Relaxed structures from a DFT study of C on Si's site near the interface of SiO2 on the polar faces of 4H-SiC

They can include metastable forms and reference structures, such as a clean host or a free molecule. Learned potentials proposed many of the starting structures, and made any amorphous part.

A periodic cell (C92H8O63Si119, charge -2), relaxed in HSE06:
282
Lattice="11.0972 0 0 -0.4268 11.089 0 -0.8096 0.6209 25.9901" pbc="T T T"
C 4.081 4.641 0.511
C 4.938 1.65 0.627
C 7.988 1.069 0.729
C 6.163 6.899 0.722
C 3.205 7.624 0.693
C 8.285 9.064 0.729
C 10.864 0.124 0.839
C 1.892 2.396 0.791
C 10.041 3.062 0.807
C 7.052 3.915 0.791
C 0.997 5.322 0.762
C 9.193 6.064 0.813
C 0.138 8.281 0.843
C 5.32 9.836 0.815
C 2.308 10.584 0.805
Si 3.642 2.888 1.21
Si 2.788 5.871 1.181
Si 1.88 8.837 1.234
Si 6.586 2.187 1.309
Si 5.748 5.152 1.286
Si 7.865 7.339 1.339
Si 7.038 10.351 1.282
Si 4.023 11.076 1.309
Si 1.487 0.684 1.399
Si 0.636 3.588 1.392
Si 8.749 4.321 1.394
Si 4.881 8.107 1.366
Si 9.985 9.512 1.42
Si 9.647 1.378 1.515
Si -0.224 6.588 1.46
C 2.762 5.844 3.148
C 6.602 2.155 3.228
C 3.631 2.905 3.173
C 5.738 5.123 3.202
C 7.886 7.328 3.239
C 4.887 8.084 3.25
C 1.895 8.793 3.24
C 7.043 10.324 3.21
C 4.032 11.041 3.231
C 1.48 0.67 3.29
C 0.63 3.614 3.282
C 8.745 4.359 3.276
C -0.22 6.568 3.316
C 10.002 9.528 3.299
C 9.608 1.398 3.355
Si 6.163 0.434 3.843
Si 3.196 1.183 3.846
Si 5.317 3.391 3.826
Si 2.356 4.128 3.82
Si 7.445 5.601 3.846
Si 4.454 6.349 3.823
Si 1.507 7.082 3.849
Si 6.598 8.582 3.835
Si 3.589 9.313 3.843
Si 0.224 1.897 3.923
Si 8.297 2.636 3.885
Si 10.454 4.843 3.896
Si 9.589 7.807 3.894
Si 0.639 10.018 3.877
Si 8.731 10.76 3.907
C 5.32 3.384 5.745
C 2.35 4.125 5.745
C 4.459 6.346 5.738
C 6.598 8.57 5.744
C 6.171 0.42 5.753
C 3.191 1.176 5.767
C 0.205 1.9 5.807
C 8.298 2.635 5.777
C 10.447 4.848 5.783
C 7.448 5.6 5.75
C 1.497 7.069 5.761
C 9.589 7.808 5.784
C 3.609 9.308 5.762
C 0.625 10.031 5.788
C 8.727 10.76 5.794
Si 1.488 0.669 6.395
Si 9.583 1.4 6.38
Si 6.587 2.139 6.367
Si 3.619 2.893 6.377
Si 0.647 3.629 6.377
Si 8.73 4.363 6.366
Si 5.734 5.113 6.351
Si 2.767 5.844 6.377
Si -0.21 6.578 6.367
Si 7.869 7.331 6.358
Si 4.886 8.073 6.358
Si 1.912 8.798 6.379
Si 10.017 9.535 6.394
Si 7.016 10.283 6.388
Si 4.039 11.027 6.379
C 5.729 5.113 8.245
C 7.863 7.334 8.242
C 1.483 0.672 8.297
C 9.579 1.393 8.261
C 6.583 2.127 8.261
C 3.618 2.887 8.288
C 0.648 3.63 8.263
C 8.733 4.359 8.255
C 2.763 5.842 8.286
C -0.21 6.582 8.252
C 4.889 8.066 8.266
C 1.91 8.798 8.283
C 10.013 9.537 8.288
C 7.015 10.283 8.29
C 4.037 11.022 8.289
Si 10.043 3.107 8.843
Si 6.993 3.858 8.829
Si 9.164 6.117 8.819
Si 7.876 0.92 8.909
Si 4.884 1.652 8.932
Si 1.914 2.402 8.918
Si 4.037 4.609 8.911
Si 1.056 5.348 8.905
Si 6.164 6.833 8.88
Si 3.191 7.567 8.909
Si 0.201 8.302 8.895
Si 8.297 9.048 8.896
Si 5.309 9.785 8.915
Si 2.334 10.523 8.908
Si -0.661 11.268 8.901
C 10.053 3.092 10.709
C 6.982 3.846 10.684
C 9.162 6.12 10.672
C 7.878 0.922 10.825
C 1.909 2.409 10.829
C 4.039 4.608 10.824
C 1.052 5.341 10.82
C 6.165 6.829 10.784
C 3.193 7.567 10.821
C 0.193 8.294 10.79
C 8.294 9.045 10.796
C 5.309 9.783 10.826
C 2.328 10.524 10.803
C -0.668 11.274 10.798
C 4.88 1.649 10.869
Si 8.732 4.353 11.084
Si 1.472 0.675 11.4
Si 9.587 1.424 11.447
Si 6.605 2.163 11.445
Si 0.604 3.62 11.449
Si 5.771 5.091 11.382
Si 2.765 5.842 11.447
Si -0.258 6.56 11.389
Si 7.881 7.298 11.379
Si 1.896 8.798 11.411
Si 10.013 9.542 11.387
Si 7.019 10.279 11.434
Si 3.601 2.9 11.494
Si 4.9 8.059 11.457
Si 4.021 10.996 11.475
C 8.737 4.334 12.81
C 1.474 0.675 13.26
C 5.816 5.078 13.265
C -0.288 6.527 13.292
C 7.898 7.265 13.276
C 1.875 8.793 13.287
C 10.013 9.554 13.259
C 7.017 10.277 13.326
C 9.58 1.448 13.429
C 6.618 2.175 13.38
C 0.56 3.622 13.405
C 2.782 5.855 13.355
C 4.916 8.051 13.403
C 4.016 10.976 13.402
C 3.579 2.919 13.46
Si 10.191 4.788 13.837
Si 7.636 5.432 13.784
Si 9.593 7.81 13.836
Si 8.354 2.878 13.868
Si 4.552 6.293 13.917
Si 1.418 7.068 13.886
Si 0.615 10.043 13.875
Si 8.726 10.769 13.925
Si 6.166 0.426 13.964
Si 3.157 1.143 13.957
Si 0.223 1.869 13.987
Si 5.345 3.411 13.955
Si 2.241 4.193 14.037
Si 6.661 8.521 13.951
Si 3.55 9.21 14.03
C 8.718 4.403 15.127
H 1.257 7.14 15.333
O 4.786 6.153 15.545
O 9.535 7.935 15.467
O 0.663 10.209 15.52
O 6.057 0.442 15.58
O 2.946 1.02 15.587
O 0.425 1.652 15.647
O 5.505 3.624 15.586
O 6.987 8.551 15.581
O 3.309 8.928 15.646
O 8.731 10.5 15.556
O 1.974 4.481 15.651
Si 8.481 8.99 16.12
Si 1.523 0.535 16.216
H 8.7 4.442 16.212
Si 5.168 4.904 16.515
Si 6.2 0.738 17.149
H 10.374 1.774 17.073
Si 2.376 5.121 17.095
O 2.421 6.737 17.083
Si 3.055 8.234 17.108
O 7.431 1.76 17.335
O 3.857 4.559 17.39
O 4.864 1.444 17.74
O 6.245 5.261 17.655
O 8.736 8.921 17.684
O 4.516 8.169 17.776
O 1.219 11.477 17.812
O 9.997 1.54 17.928
O 6.046 10.388 17.851
O 2.059 9.084 18.055
O 1.484 4.572 18.32
Si 8.592 2.143 18.395
O 8.688 3.767 18.504
Si 5.548 9.056 18.634
O 8.914 6.462 18.714
Si 8.366 7.973 18.938
Si 1.456 10.305 18.943
O 6.754 8.061 19.031
Si 4.512 2.19 19.144
O 2.952 2.585 19.248
Si 5.844 5.011 19.251
O 5.444 3.461 19.401
Si 8.666 5.053 19.494
O 0.03 10.019 19.627
Si 1.852 3.69 19.657
H 4.795 5.912 19.716
O 8.174 1.442 19.784
O 4.814 9.537 19.963
O 7.186 5.204 20.129
O 0.486 2.997 20.173
O 2.485 10.63 20.163
O 4.918 1.135 20.279
O 9.023 8.59 20.254
O 9.751 4.828 20.65
Si 4.034 10.739 20.695
Si 10.078 9.677 20.819
O 2.418 4.624 20.864
Si 8.643 1.147 21.306
Si -0.534 3.581 21.311
O 9.221 10.957 21.312
O 9.518 2.443 21.746
O 1.121 6.665 21.824
O -0.214 8.981 22.02
O 7.301 0.948 22.189
Si 1.679 5.185 22.215
O 4.549 10.623 22.211
O 0.392 4.209 22.478
Si 0.28 7.656 22.796
Si 5.571 11.56 23.094
O 10.051 6.815 23.259
O 2.596 5.344 23.514
O 5.078 1.552 23.78
O 1.259 8.071 23.997
O 8.961 4.421 24.113
O 2.458 2.317 24.282
O 4.979 6.228 24.255
O 6.675 8.346 24.326
O 6.209 10.755 24.326
O 9.904 1.98 24.378
O 4.609 3.84 24.392
O 3.928 8.506 24.373
O 8.771 10.412 24.38
Si 9.648 5.871 24.506
Si 3.776 5.173 24.619
O 2.389 10.465 24.623
Si 3.952 2.358 24.657
O 0.174 11.071 24.665
Si 5.252 7.697 24.844
Si 2.383 8.844 24.892
Si 7.349 9.757 24.863
Si 9.785 11.583 24.994
Si 8.907 3.079 25.066
O 7.528 2.135 25.34
O -0.046 5.722 25.332
O 8.551 6.709 25.364
C 1.237 10.566 25.43
H 1.113 2.935 25.677
H 6.269 4.515 25.687
H -0.735 8.853 25.742
H 4.482 10.466 25.715

A periodic cell (C183H16O126Si239), relaxed in HSE06:
564
Lattice="10.6704 11.089 0 -11.524 11.089 0 -0.8096 0.6209 25.9901" pbc="T T T"
C 4.058 4.629 0.518
C 3.626 15.711 0.527
C -7.923 7.618 0.63
C 0.976 5.296 0.742
C -4.938 6.844 0.708
C 6.145 6.87 0.707
C 3.162 7.624 0.664
C -2.807 9.018 0.708
C 8.276 9.035 0.705
C 2.318 10.56 0.707
C -3.535 12.125 0.723
C 7.539 12.136 0.734
C -6.582 12.722 0.66
C 4.494 12.714 0.69
C 0.549 16.389 0.739
C 1.893 2.377 0.772
C -1.078 3.05 0.801
C -1.908 6.058 0.821
C 0.183 8.275 0.831
C -5.777 9.811 0.779
C 5.311 9.816 0.806
C -8.769 10.558 0.764
C -0.654 11.189 0.821
C 10.432 11.202 0.774
C 1.463 13.471 0.791
C -1.489 14.129 0.801
C -4.484 14.979 0.77
C 6.604 14.969 0.792
C -2.339 17.145 0.799
C -0.241 19.377 0.808
Si 2.754 5.849 1.19
Si -7.891 13.983 1.248
Si 2.328 16.937 1.188
Si -6.213 8.078 1.33
Si -4.046 10.318 1.268
Si 7.038 10.327 1.284
Si -4.91 13.26 1.342
Si 3.195 13.982 1.268
Si -5.784 16.218 1.291
Si 5.306 16.207 1.304
Si -3.67 18.408 1.34
Si 1.474 19.904 1.345
Si 0.612 3.574 1.398
Si -2.36 4.312 1.401
Si -3.24 7.311 1.355
Si 4.874 8.088 1.357
Si 1.887 8.818 1.36
Si -1.109 9.487 1.407
Si -7.051 11.038 1.364
Si 4.032 11.032 1.379
Si -10.057 11.746 1.388
Si 1.046 11.752 1.4
Si 6.167 13.256 1.358
Si 0.188 14.668 1.407
Si -2.777 15.398 1.389
Si -0.653 17.671 1.437
Si -1.539 20.588 1.381
Si -0.224 6.574 1.457
Si -1.878 12.447 1.515
Si 9.209 12.452 1.504
C 2.754 5.839 3.137
C 2.327 16.929 3.135
C -3.219 7.313 3.238
C -6.215 8.068 3.216
C 4.879 8.069 3.233
C 1.906 8.81 3.244
C -4.055 10.307 3.19
C 7.038 10.31 3.199
C -7.055 11.031 3.242
C -4.919 13.235 3.231
C 6.168 13.234 3.245
C -7.899 13.983 3.17
C 3.195 13.984 3.187
C -5.791 16.197 3.193
C 5.302 16.194 3.204
C -3.645 18.405 3.227
C 1.482 19.891 3.233
C 0.623 3.604 3.273
C -2.36 4.351 3.272
C -0.219 6.565 3.306
C -1.095 9.512 3.282
C 4.028 11.026 3.253
C 1.056 11.749 3.276
C -10.05 11.753 3.266
C -1.915 12.472 3.346
C 9.178 12.473 3.338
C 0.198 14.696 3.28
C -2.783 15.439 3.263
C -0.648 17.658 3.29
C -1.522 20.608 3.262
Si 2.345 4.121 3.829
Si 4.453 6.336 3.829
Si -4.502 8.568 3.835
Si 6.596 8.568 3.838
Si -6.207 14.471 3.84
Si 1.918 15.214 3.836
Si -4.082 16.68 3.849
Si 4.025 17.428 3.827
Si 0.214 1.89 3.925
Si -0.65 4.837 3.901
Si -3.659 5.59 3.859
Si 1.5 7.07 3.858
Si -1.515 7.796 3.9
Si -7.486 9.303 3.864
Si 3.607 9.302 3.879
Si 0.62 10.023 3.895
Si -2.368 10.746 3.907
Si 8.729 10.747 3.903
Si -5.346 11.513 3.858
Si 5.744 11.512 3.866
Si -8.333 12.263 3.859
Si 2.763 12.265 3.874
Si -0.209 12.98 3.929
Si -3.22 13.718 3.893
Si 7.873 13.716 3.895
Si 4.886 14.472 3.853
Si -1.077 15.93 3.895
Si 1.072 18.159 3.852
Si -1.941 18.89 3.886
Si 0.195 21.111 3.881
C 2.346 4.122 5.737
C -3.654 5.593 5.749
C 4.456 6.339 5.73
C -4.505 8.563 5.735
C 6.593 8.563 5.736
C -6.207 14.466 5.74
C 1.92 15.213 5.742
C -4.079 16.682 5.742
C 4.029 17.431 5.73
C 1.068 18.16 5.747
C 0.203 1.893 5.797
C -0.652 4.844 5.776
C 1.496 7.072 5.752
C -1.512 7.802 5.779
C -7.487 9.301 5.758
C 3.608 9.3 5.769
C 0.623 10.027 5.785
C -2.372 10.751 5.785
C 8.726 10.752 5.781
C -5.351 11.503 5.751
C 5.743 11.502 5.757
C -8.337 12.258 5.759
C 2.761 12.259 5.771
C -0.222 12.982 5.8
C -3.225 13.718 5.772
C 7.871 13.717 5.774
C 4.889 14.467 5.751
C -1.08 15.936 5.772
C -1.938 18.894 5.768
C 0.197 21.115 5.774
Si 0.643 3.624 6.383
Si -2.368 4.357 6.375
Si 2.766 5.841 6.384
Si -0.214 6.574 6.374
Si -3.233 7.324 6.364
Si -6.21 8.065 6.37
Si 4.888 8.063 6.372
Si 1.909 8.795 6.396
Si -1.086 9.528 6.404
Si -4.081 10.275 6.396
Si 7.017 10.274 6.396
Si -7.057 11.023 6.388
Si 4.039 11.023 6.397
Si -10.039 11.754 6.403
Si 1.058 11.755 6.411
Si -1.943 12.481 6.387
Si 9.154 12.481 6.387
Si -4.935 13.223 6.376
Si 6.16 13.223 6.38
Si -7.907 13.978 6.385
Si 3.189 13.98 6.393
Si 0.216 14.716 6.383
Si -2.795 15.448 6.371
Si -5.791 16.196 6.358
Si 5.304 16.198 6.363
Si 2.338 16.932 6.384
Si -0.641 17.666 6.369
Si -3.657 18.414 6.36
Si 1.483 19.885 6.388
Si -1.511 20.617 6.398
C -0.21 6.58 8.248
C -3.235 7.332 8.238
C -2.791 15.446 8.248
C -5.796 16.199 8.24
C 5.301 16.201 8.244
C -0.637 17.671 8.244
C -3.66 18.421 8.235
C 0.647 3.626 8.259
C -2.365 4.356 8.251
C 2.761 5.84 8.28
C -6.209 8.064 8.264
C 4.889 8.063 8.265
C -9.188 8.797 8.277
C 1.909 8.796 8.283
C -1.085 9.534 8.285
C -4.082 10.279 8.287
C 7.016 10.279 8.286
C -7.06 11.02 8.284
C 4.037 11.02 8.29
C -10.042 11.758 8.291
C 1.054 11.758 8.296
C -1.945 12.479 8.257
C 9.152 12.479 8.257
C -4.942 13.214 8.257
C 6.156 13.214 8.261
C -7.908 13.973 8.283
C 3.189 13.974 8.289
C 0.22 14.717 8.258
C 2.334 16.931 8.28
C -1.511 20.623 8.281
Si -1.055 3.104 8.849
Si -1.933 6.114 8.824
Si -1.482 14.194 8.847
Si -4.531 14.945 8.833
Si 6.566 14.946 8.835
Si -2.359 17.204 8.822
Si 1.055 5.345 8.911
Si -4.933 6.831 8.889
Si -7.907 7.566 8.915
Si 3.191 7.564 8.917
Si 0.199 8.299 8.903
Si -2.8 9.045 8.904
Si -5.787 9.784 8.921
Si 5.311 9.782 8.922
Si -8.763 10.522 8.914
Si 2.334 10.521 8.918
Si -11.759 11.265 8.906
Si -0.663 11.265 8.909
Si -3.648 12.006 8.915
Si 7.449 12.006 8.916
Si -6.639 12.739 8.939
Si 4.458 12.74 8.942
Si -9.611 13.489 8.924
Si 1.485 13.49 8.926
Si -7.488 15.696 8.916
Si 3.609 15.697 8.918
Si 0.628 16.435 8.909
Si -5.358 17.919 8.886
Si -0.226 19.389 8.899
Si -3.226 20.134 8.901
C -1.044 3.093 10.707
C -1.935 6.121 10.671
C -1.47 14.182 10.706
C -4.541 14.936 10.681
C 6.556 14.936 10.684
C -2.36 17.21 10.668
C 1.052 5.341 10.818
C -4.932 6.831 10.784
C -7.904 7.568 10.819
C 3.194 7.566 10.82
C 0.194 8.294 10.79
C -2.802 9.045 10.796
C -5.788 9.784 10.825
C 5.31 9.783 10.824
C -8.768 10.525 10.802
C 2.328 10.523 10.803
C -11.764 11.274 10.796
C -0.668 11.274 10.797
C -3.645 12.012 10.823
C 7.452 12.012 10.824
C -9.615 13.498 10.828
C 1.482 13.499 10.828
C -7.485 15.697 10.821
C 3.612 15.698 10.822
C 0.626 16.432 10.816
C -5.357 17.918 10.781
C -0.232 19.384 10.788
C -3.228 20.134 10.794
C -6.644 12.739 10.867
C 4.454 12.739 10.868
Si -2.365 4.354 11.089
Si -2.791 15.443 11.087
Si -5.326 5.093 11.387
Si -0.258 6.56 11.395
Si -3.216 7.299 11.386
Si -9.2 8.8 11.417
Si 1.897 8.798 11.417
Si -1.084 9.542 11.393
Si -4.078 10.281 11.438
Si 7.02 10.28 11.437
Si -10.052 11.765 11.406
Si 1.045 11.764 11.405
Si -4.918 13.253 11.448
Si 6.179 13.253 11.449
Si -5.752 16.181 11.385
Si -0.684 17.65 11.393
Si -3.641 18.388 11.383
Si -1.51 20.631 11.392
Si -1.51 1.425 11.451
Si 0.604 3.621 11.455
Si 2.765 5.842 11.451
Si -6.197 8.062 11.464
Si 4.902 8.059 11.461
Si -7.075 10.999 11.481
Si 4.022 10.997 11.479
Si -1.937 12.515 11.451
Si -7.923 13.99 11.499
Si 3.174 13.991 11.499
Si 0.177 14.711 11.453
Si 2.338 16.933 11.45
C -2.359 4.338 12.811
C -2.786 15.427 12.809
C -5.281 5.082 13.265
C -0.287 6.531 13.295
C -3.198 7.269 13.28
C -9.221 8.797 13.291
C 1.877 8.795 13.29
C -1.082 9.558 13.26
C -4.08 10.282 13.326
C 7.018 10.281 13.325
C -10.05 11.767 13.263
C 1.048 11.767 13.26
C -5.707 16.17 13.264
C -0.714 17.621 13.292
C -3.624 18.357 13.277
C -1.509 20.647 13.26
C -1.516 1.453 13.425
C 0.562 3.625 13.407
C 2.783 5.858 13.354
C -6.181 8.057 13.405
C 4.918 8.054 13.402
C -7.079 10.981 13.405
C 4.018 10.979 13.4
C -1.942 12.542 13.424
C -4.904 13.268 13.378
C 6.193 13.268 13.38
C 0.136 14.716 13.404
C 2.356 16.949 13.352
C -7.944 14.011 13.461
C 3.154 14.012 13.459
Si -0.905 4.792 13.841
Si -3.46 5.436 13.787
Si -1.503 7.814 13.842
Si -1.332 15.882 13.838
Si -3.887 16.525 13.785
Si -1.93 18.903 13.84
Si -2.743 2.881 13.869
Si -6.544 6.3 13.917
Si 4.553 6.297 13.917
Si 1.419 7.071 13.89
Si -10.482 10.047 13.881
Si 0.616 10.047 13.879
Si -2.369 10.776 13.924
Si 8.727 10.775 13.923
Si -3.169 13.971 13.868
Si 0.992 18.161 13.889
Si 0.221 1.873 13.992
Si 2.243 4.197 14.039
Si -4.435 8.528 13.957
Si 6.663 8.526 13.954
Si -7.546 9.217 14.036
Si 3.554 9.214 14.03
Si -5.356 11.522 13.967
Si 5.74 11.52 13.964
Si -8.367 12.237 13.962
Si 2.733 12.237 13.957
Si -0.204 12.963 13.985
Si -6.177 14.505 13.957
Si 4.919 14.505 13.957
Si 1.817 15.288 14.036
C -2.379 4.406 15.128
C -2.805 15.496 15.125
H 1.261 7.141 15.338
H 0.832 18.23 15.336
O -6.31 6.165 15.545
O 4.787 6.161 15.545
O -1.561 7.946 15.472
O -10.433 10.215 15.526
O 0.667 10.217 15.522
O -1.988 19.034 15.47
O -4.108 8.565 15.586
O 6.99 8.562 15.584
O 3.322 8.937 15.647
O -2.363 10.515 15.553
O 8.732 10.514 15.553
O -5.461 11.547 15.584
O 5.626 11.539 15.58
O -8.581 12.118 15.591
O 2.523 12.119 15.586
O -0.002 12.749 15.645
O -6.014 14.72 15.586
O 5.078 14.722 15.587
O 0.417 1.656 15.652
O 1.982 4.488 15.655
O -7.785 8.946 15.655
O 1.557 15.583 15.65
Si -2.613 9.006 16.119
Si -3.04 20.093 16.118
H -2.397 4.446 16.212
Si -10.005 11.634 16.218
Si 1.098 11.636 16.21
H -2.822 15.538 16.21
Si -6.349 16.003 16.514
Si 4.747 16.006 16.513
H -0.723 1.764 17.112
Si 2.389 5.136 17.091
O 2.435 6.75 17.086
Si 3.063 8.248 17.108
Si -8.046 8.261 17.118
Si 5.774 11.846 17.144
Si -5.318 11.858 17.148
H -1.133 12.87 17.066
Si 1.961 16.235 17.086
O 2.004 17.849 17.087
O -4.086 12.88 17.337
O 7.005 12.871 17.325
O -7.656 15.657 17.396
O 3.439 15.667 17.397
O -4.843 5.282 17.65
O -5.268 16.37 17.65
O -2.355 8.955 17.686
O -6.652 12.577 17.739
O 4.443 12.558 17.746
O -2.78 20.042 17.685
O -6.594 8.213 17.809
O 4.514 8.198 17.802
O -9.888 11.497 17.82
O 1.219 11.5 17.81
O -5.055 10.427 17.871
O 6.047 10.415 17.861
O -1.511 12.661 17.93
O -1.107 1.552 17.971
O -9.053 9.101 18.071
O 2.06 9.098 18.051
O 1.495 4.595 18.326
O 1.066 15.69 18.317
Si -2.916 13.271 18.379
Si 8.15 13.255 18.395
O -2.41 3.789 18.512
O -2.812 14.893 18.498
Si -5.54 9.089 18.647
Si 5.56 9.081 18.642
O -2.172 6.493 18.707
O -2.586 17.586 18.716
Si -2.726 8.002 18.93
Si -9.638 10.333 18.95
Si 1.464 10.323 18.925
Si -3.148 19.092 18.933
O -4.336 8.086 19.033
O -4.758 19.173 19.038
Si -6.993 13.323 19.14
Si 4.106 13.315 19.143
Si -5.244 5.046 19.242
Si -5.663 16.14 19.245
O -8.556 13.703 19.284
O 2.548 13.714 19.277
O -6.071 14.593 19.422
O 5.039 14.581 19.413
Si -2.431 5.087 19.481
Si -2.841 16.177 19.485
O 0.05 10.03 19.637
Si 1.448 14.824 19.647
Si 1.86 3.718 19.654
H -6.296 5.943 19.709
H -6.707 17.046 19.714
O -0.375 21.154 19.69
O -3.327 12.588 19.785
O 7.7 12.566 19.79
O -6.234 9.57 20.009
O 4.856 9.57 19.996
O -3.904 5.245 20.129
O 2.496 10.655 20.149
O -4.318 16.326 20.127
O 0.5 3.02 20.187
O -8.588 10.665 20.162
O 0.097 14.123 20.193
O -2.07 8.614 20.258
O -6.575 12.267 20.278
O 4.505 12.262 20.29
O -2.492 19.708 20.257
O -1.34 4.868 20.642
Si -7.041 10.783 20.678
Si 4.039 10.772 20.672
O -1.757 15.951 20.653
Si -1.018 9.705 20.803
Si -1.467 20.808 20.831
O 2.404 4.662 20.884
O 2.003 15.785 20.858
Si -0.548 3.609 21.286
O -1.851 10.995 21.31
O 9.183 10.991 21.328
Si -2.836 12.283 21.285
Si 8.189 12.276 21.296
Si -0.938 14.713 21.302
O -1.595 2.478 21.734
O 0.614 17.827 21.743
O 1.065 6.718 21.789
O -1.963 13.566 21.765
O -0.243 9.033 22.054
O -0.712 20.123 22.09
Si 1.624 5.247 22.185
O -6.567 10.717 22.229
O 4.49 10.688 22.226
O -4.169 12.072 22.197
O 6.856 12.086 22.227
Si 1.231 16.383 22.159
O 0.372 4.231 22.484
O 0 15.346 22.483
Si 0.213 7.678 22.774
Si -0.246 18.743 22.764
Si -5.439 11.539 23.071
Si 5.562 11.56 23.09
O -1.096 6.826 23.248
O -1.542 17.868 23.227
O 2.48 5.451 23.541
O 2.118 16.67 23.483
O -6.258 12.639 23.902
O 4.651 12.633 23.875
O 1.177 8.03 24.032
O 0.714 19.034 24.041
O -2.247 4.475 24.13
O -2.603 15.486 24.11
O -4.831 10.633 24.248
O -1.329 2.041 24.337
O -7.154 8.142 24.278
O -4.413 8.218 24.316
O 6.646 8.289 24.301
O 3.914 8.375 24.319
O 6.156 10.704 24.312
O -11.083 11.257 24.349
O 3.341 14.674 24.25
O -7.356 14.807 24.255
O -6.552 17.183 24.29
O -2.819 21.488 24.35
O -6.046 5.91 24.351
O -8.689 10.114 24.353
O -2.266 10.338 24.399
O -8.872 12.674 24.375
O -1.617 13.058 24.377
Si -1.483 5.889 24.498
Si -1.909 16.934 24.487
O 2.309 10.292 24.601
O 0.215 11.115 24.606
O 2.011 12.468 24.641
Si 3.19 16.218 24.62
Si -7.871 16.267 24.623
Si -5.775 7.46 24.83
Si 5.262 7.594 24.831
Si -8.646 8.552 24.768
Si 2.408 8.682 24.842
Si -3.713 9.648 24.838
Si 7.301 9.71 24.843
Si 3.484 13.19 24.827
Si -7.424 13.303 24.77
Si -9.578 11.323 24.912
Si 9.644 11.636 24.902
Si -1.312 11.571 24.978
Si -2.293 3.129 25.066
C 1.503 11.268 25.136
Si -2.628 14.151 25.062
O -0.076 5.681 25.316
O -3.991 13.19 25.34
O 7.02 13.243 25.348
O -0.504 16.759 25.317
O -2.523 6.767 25.383
O -2.986 17.794 25.352
H 1.003 3.009 25.668
H -0.647 8.855 25.728
H -6.616 10.443 25.676
H 4.465 10.449 25.705
H 0.583 14.086 25.687
H -5.256 15.587 25.665
H 5.826 15.578 25.689
H -1.071 19.954 25.704
